Simulation summary

H2 adsorbed on Cu2O(100) with 5.6 bridging OH per nm² (a model of copper's native oxide), carrying the product of Mo(C6H6)2 → C12H11Mo* + H* (by C-H scission) (A = 1.43 nm², P = 10 Pa) was studied in transition-state theory on rev-vdW-DF2//r²SCAN+rVV10 (remark: not checked against measurements; the precursor's own reaction is doubtful), where its log10 of the equilibrium fractional coverage by the intact molecule, ignoring reactions (250 °C) equals -7.9. MoO2Cl2 adsorbed on a full inhibitor layer of butanethiol (bound by BuSH → C4H9S* + ½ H2; 6.1 per nm²) on clean W(110) (supercell area of 1.48 nm²) was studied in transition-state theory on r²SCAN+rVV10 (remark: not checked against measurements; it binds more strongly between the inhibitors; rates may be too high at low temperature; the adsorbed precursor is ionized, so this holds only at about one per cell; with estimated vibrations), where its Arrhenius activation energy of molecular desorption (400 °C) equals 0.60 eV, its log10 of the prefactor of molecular desorption in s⁻¹ (400 °C) equals 16.4, its log10 of the rate constant of molecular desorption in s⁻¹ (250 °C) equals 10.6, its log10 of the rate constant of molecular desorption in s⁻¹ (400 °C) equals 11.9 and its log10 of the rate constant of molecular desorption in s⁻¹ (550 °C) equals 12.7. The reaction [C4H9S]* + InMe3 → Me* + [C4H9S]InMe2 (InMe3 = trimethylindium) at a full inhibitor layer of butanethiol (bound by BuSH + OH* → C4H9S* + H2O; 3.3 per nm²) on amorphous HfO2 with 6.7 OH/nm² (A = 1.19 nm², P = 10 Pa) was studied in transition-state theory on rev-vdW-DF2//r²SCAN+rVV10 (remark: not checked against measurements; from a constrained structure, not a true saddle; one patch of a glass that a learned potential made; the products lie above the transition state; with estimated vibrations), where its log10 of the rate constant of the reaction from the adsorbed state in s⁻¹ (250 °C) equals 4.2. The reaction Hf(NMe2)4 → Hf(NMe2)3* + NMe2* (Hf(NMe2)4 = tetrakis(dimethylamido)hafnium) at a full inhibitor layer of 3-hexyne (bound by hexyne + H* → C6H11*; 2.7 per nm²), less one molecule per cell, on amorphous MoO3 with 4.1 × 10¹⁴ OH/cm² (model of Mo native oxide) (supercell area of 1.46 nm²) was studied in r²SCAN+rVV10 (remark: not checked against measurements; a surface atom is drawn up, over an unknown barrier; from a constrained structure, not a true saddle; one patch of a glass that a learned potential made), where its transition-state energy (relative to the separated reactants) equals -1.10 eV and its shift of the transition-state energy by the inhibitor (inhibited less uninhibited surface, each at its best site) equals 0.16 eV. Within rev-vdW-DF2//r²SCAN+rVV10, the reaction Hf(MeCp)2Me(OMe) → Hf(MeCp)2Me* + OMe* (Hf(MeCp)2Me(OMe) = methoxo(methyl)bis(methylcyclopentadienyl)hafnium) on bare C54-TiSi2(001) (1.57 nm² cell) (remark: not checked against measurements; other bonds change too; the slab has a lower form) is found to have a reaction energy (from the separated reactants to the adsorbed products, with the surface annealed) of -1.94 eV. The reaction Co(CO)3(NO) → Co(CO)2(NO)* + CO* at a full inhibitor layer of (dimethylamino)trimethylsilane (bound by SiMe3(NMe2) → SiC5H14N* + ½ H2; 1.9 per nm²) on clean Ru(0001) (supercell area of 1.57 nm²) was studied in r²SCAN+rVV10 (remark: the inhibitors move aside, over an unknown barrier), where its reacting Co-C distance at the transition state equals 2.60 Å, its reacting Co-Ru distance at the transition state equals 2.58 Å and its reacting C-Ru distance at the transition state equals 2.04 Å. Bis(ethylcyclopentadienyl)ruthenium adsorbed on a full inhibitor layer of butanethiol (bound by BuSH + OH* → C4H9S* + H2O; 5.8 per nm²), less one molecule per cell, on hydroxylated hexagonal La2O3(0001) (10.0 OH/nm²) (supercell area of 1.20 nm²) was studied in optB88-vdW//r²SCAN+rVV10 (remark: not checked against measurements; the slab has a lower form; the surface has many forms, and lower ones may exist), where its molecular adsorption energy (negative if bound) equals -1.08 eV. The reaction [C3H3N2]* + Ru(tmm)(CO)3 → [C3H3N2]Ru(tmm)(CO)2* + CO (Ru(tmm)(CO)3 = tricarbonyl(trimethylenemethane)ruthenium) at a full inhibitor layer of imidazole (bound by imidazole → C3H3N2* + ½ H2; 3.9 per nm²) on bare TiN(100) (1.78 nm² cell, gas at 10 Pa) was studied in transition-state theory on optB88-vdW//r²SCAN+rVV10 (remark: not checked against measurements; a higher saddle may lie on the way; from a constrained structure, not a true saddle; its electronic state is in doubt; other bonds change too; the top may be a constrained point on the way into the layer; with estimated vibrations), where its log10 of the net rate per site in s⁻¹, ignoring competing reactions (150 °C) equals -10.8, its log10 of the net rate per site in s⁻¹, ignoring competing reactions (250 °C) equals -9.2 and its log10 of the net rate per site in s⁻¹, ignoring competing reactions (350 °C) equals -8.1. Within r²SCAN+rVV10, tricarbonyl(trimethylenemethane)ruthenium adsorbed on a full inhibitor layer of phenol (bound by phenol + OH* → C6H5O* + H2O; 4.1 per nm²) on amorphous SiO2 with 4.1 OH per nm² (1.45 nm² cell) (remark: not checked against measurements; one patch of a glass that a learned potential made; the slab has a lower form) is found to have a molecular adsorption energy (negative if bound) of -0.55 eV. MoO2Cl2 adsorbed on a full inhibitor layer of (dimethylamino)trimethylsilane (bound by SiMe3(NMe2) + H* → SiC3H9* + C2H7N; 2.8 per nm²), less one molecule per cell, on hydroxyl-covered wurtzite ZnO(0001) (bridging OH coverage 5.6 nm⁻²) (supercell area of 1.44 nm²) was studied in r²SCAN+rVV10 (remark: not checked against measurements; includes a rearrangement of the surface; the polar slab has an unscreened field), where its molecular adsorption energy (negative if bound) equals -2.38 eV. The reaction C4H9S* + H2O → BuSH + OH* at a full inhibitor layer of butanethiol (bound by BuSH + OH* → C4H9S* + H2O; 5.7 per nm²) on OH-covered wurtzite CoO(0001) (5.7 bridging OH/nm²) as a model for the native oxide on Co (supercell area of 1.40 nm²) was studied in r²SCAN+rVV10, where its Bader charge of the reacting S atom at the transition state equals -0.40 e, its Bader charge of the reacting O atom at the transition state equals -1.22 e and its Bader charge of the reacting H atom at the transition state equals 0.34 e. Within transition-state theory on optB88-vdW//r²SCAN+rVV10, H2 adsorbed on amorphous TiO2 with 4.1 OH per nm², carrying the product of O-H* + MoO2Br2 → O-MoO2Br* + HBr (1.46 nm² cell, gas at 10 Pa) (remark: not checked against measurements; one patch of a glass that a learned potential made; the precursor's own reaction is doubtful) is found to have a log10 of the equilibrium fractional coverage by the intact molecule, ignoring reactions (250 °C) of -7.0. Within optB88-vdW//r²SCAN+rVV10, the reaction MoF6 → MoF5* + F* at a full inhibitor layer of aniline (bound by aniline → C6H6N* + ½ H2; 2.6 per nm²) on clean Mo(110) (supercell area of 1.54 nm²) (remark: not checked against measurements; the adsorbed precursor is ionized, so this holds only at about one per cell; the inhibitors move aside, over an unknown barrier) is found to have an activation barrier (from the adsorbed state) of 1.42 eV. The reaction Mo(CO)6 → Mo(CO)5* + CO at a full inhibitor layer of trimethoxy(phenyl)silane (bound by SiPh(OMe)3 + H* → SiC8H11O2* + CH4O; 1.8 per nm²) on amorphous Al2O3 with 7.2 OH/nm² (A = 1.11 nm², P = 10 Pa) was studied in transition-state theory on optB88-vdW//r²SCAN+rVV10 (remark: not checked against measurements; one patch of a glass that a learned potential made; the slab has a lower form; with estimated vibrations), where its log10 of the rate constant of the reaction from the adsorbed state in s⁻¹ (250 °C) equals -4.8. MoO2Cl2 adsorbed on a full inhibitor layer of pyridine (bound by pyridine → C5H4N* + ½ H2; 4.2 per nm²) on clean Pt(111) (supercell area of 1.67 nm²) was studied in r²SCAN+rVV10 (remark: not checked against measurements; the adsorbed precursor is ionized, so this holds only at about one per cell), where its molecular adsorption energy (negative if bound) equals -0.97 eV. Within r²SCAN+rVV10, the reaction HfCp(OMe)3 → Hf(C5H5)(OMe)2* + OMe* (HfCp(OMe)3 = (cyclopentadienyl)trimethoxohafnium) at a full inhibitor layer of acetylacetone (enol) (bound by Hacac → C5H7O2* + ½ H2; 2.7 per nm²) on clean Cu(111) (supercell area of 1.48 nm²) (remark: an unconfirmed saddle; the inhibitors move aside, over an unknown barrier) is found to have a Bader charge of the reacting Cu atom at the transition state of 0.20 e, a Bader charge of the reacting Hf atom at the transition state of 2.58 e and a Bader charge of the reacting O atom at the transition state of -1.14 e. H2 adsorbed on β-Si3N4(0001) with 6.0 OH and 6.0 NH per nm², carrying the product of O-H* + Ru(PhEt)(Et-chd) → O-Ru(PhEt)(Et-chd·H)* (supercell area of 1.50 nm²) was studied in transition-state theory on ωB97M-V//r²SCAN+rVV10 (remark: not checked against measurements; the slab has a lower form), where its log10 of the rate constant of molecular desorption in s⁻¹ (150 °C) equals 12.8, its log10 of the rate constant of molecular desorption in s⁻¹ (250 °C) equals 12.8, its log10 of the rate constant of molecular desorption in s⁻¹ (350 °C) equals 12.8 and its log10 of the rate constant of molecular desorption in s⁻¹ (450 °C) equals 12.7. The reaction HfCpCl3 → Hf(C5H5)Cl2* + Cl* (HfCpCl3 = trichloro(cyclopentadienyl)hafnium) on disordered RuO2 on Ru(0001) with an OH density of 3.8 nm⁻² (ruthenium native-oxide model) (supercell area of 1.57 nm²) was studied in rev-vdW-DF2//r²SCAN+rVV10 (remark: not checked against measurements; its electronic state is in doubt; one patch of a glass that a learned potential made), where its reaction energy (from the separated reactants to the adsorbed products, with the surface annealed) equals -1.82 eV. Within transition-state theory on optB88-vdW//r²SCAN+rVV10, tricarbonyl(trimethylenemethane)ruthenium adsorbed on a full inhibitor layer of butanethiol (bound by BuSH → C4H9S* + H*; 2.5 per nm²), less one molecule per cell, on clean TiC(100) surface (supercell area of 1.21 nm²) (remark: not checked against measurements; with estimated vibrations) is found to have a Arrhenius activation energy of molecular desorption (250 °C) of 1.45 eV, a log10 of the rate constant of molecular desorption in s⁻¹ (150 °C) of 2.7, a log10 of the rate constant of molecular desorption in s⁻¹ (250 °C) of 6.0 and a log10 of the rate constant of molecular desorption in s⁻¹ (350 °C) of 8.2. The reaction Mo(cht)(CO)2* + H2 → MoH(CO)2(cht·H)* (and then MoC9H10O2 leaves to the gas) on AlN(0001), with NH2 on three in four of the top Al atoms and NH3 on the rest, carrying the product of Mo(cht)(CO)3 → Mo(cht)(CO)2* + CO (A = 1.00 nm², P = 10 Pa) was studied in transition-state theory on ωB97M-V//r²SCAN+rVV10 (remark: not checked against measurements; the polar slab has an unscreened field), where its log10 of the rate constant of the reaction from the adsorbed state in s⁻¹ (250 °C) equals -6.4. Within HSE06-D3(BJ)//r²SCAN+rVV10, the reaction N-H* + Ru(dmbd)(CO)3 → N-Ru(CO)3(dmbd·H)* (Ru(dmbd)(CO)3 = tricarbonyl(2,3-dimethylbutadiene)ruthenium) on amorphous Si2N2O substrate exposing 1.7 NH2, 3.4 OH and 3.4 NH sites per square nanometer (supercell area of 1.18 nm²) (remark: not checked against measurements; its edge-sharing tetrahedra may be unusually reactive; one patch of a glass that a learned potential made; the slab has a lower form) is found to have a reaction energy (from the separated reactants to the adsorbed products) of 0.69 eV.